Simulation summary

MnCoSe2 (space group P-4m2), sheet, 1 layer
functional: r2SCAN+rVV10
electronic DOS in a window of about ±0.2 eV centered on the Fermi energy: 0.760 states/eV per atom
spin polarization ratio near the Fermi energy: -8.52 %
highest spin magnetic moment among all atomic sites: 3.759 μB

Sc6ZnSb2 (space group P-62m), Hf substituting for Sc (12-fold site), 16.7% Hf
functional: SG4
electronic DOS in a window of about ±0.4 eV centered on the Fermi energy: 1.228 states/eV per atom

Mg6ZnIn2 (space group P-62m), neutral In vacancy, 27-atom cell, from the pure elements
functional: PET-OMat-S (machine-learned potential)
E_f: 1.0 eV

Ni₂TbB₂C(100) surface (space group I4/mmm, no. 139), 7.0 Å film
functional: PBEsol
workfunction: 4.1 eV